Crystal, Case, Theory, Bader charge of the reacting Ni atom at the transition state [e], Bader charge of the reacting O atom at the transition state [e], Bader charge of the reacting S atom at the transition state [e], Bader charge of the reacting F atom at the transition state [e]
unpassivated NiO(100) surface, "ligand transfer O* + SF4 → O-SF3* + F*, which hands F to a top Ni atom (originally bonded to 5 O), 1.38 nm² slab cell", r2SCAN+rVV10, 1.31, -1.25, 2.33, -0.72